Computed values

densified amorphous SiO2, one HCl molecule, at one cell's bottleneck, in a ring of 7 Si and 7 O atoms, centred 1.89 Å from the nearest atom of the undisturbed glass, closest contact H to O 1.53 Å / rev-vdW-DF2 on r2SCAN+rVV10 geometries (remark: not checked against measurements; the glass is a bond-switching model; for the intact gas, which may also react with the glass) / permeation barrier (highest point on the lowest-barrier path through the glass, relative to the free gas): 2.48 eV / diffusion activation energy E$_{D}$ (maximum along the most favourable pathway through the glass, measured from the most stable site): 2.40 eV